B3LYP-D4/C-PCM with 12 explicit outer waters predicts that [Ge(C6H5O3)(OH)5]²⁻(aq) (octahedral, singlet, ligand bound by 1 phenolic O; ligand, in any protonation state: maltolate) has a mean bond length from Ge to the ligand's phenolic O of 1.966 Å, a mean bond length from Ge to hydroxide of 1.910 Å, a number of hydrogen bonds donated to the outer waters of 3 and a number of hydrogen bonds accepted from the outer waters of 10.